Computed values

ScSbSe2Te [R3m, #160], two-dimensional (2D) nanosheet, 3 ML by PBE+D3(BJ) => average nearest-neighbor distance 2.798 angstrom, out-of-plane distance between the outermost atoms 25.98 angstrom, average interlayer spacing 9.597 angstrom
InGaZnO4 [R3m, #160], (11-20) slab, 6.6 Å thick layer by PBEsol => average nearest-neighbor distance 1.938 angstrom, separation of the film's two opposite outermost atomic planes 5.232 angstrom, minimum nearest-neighbour distance 1.850 angstrom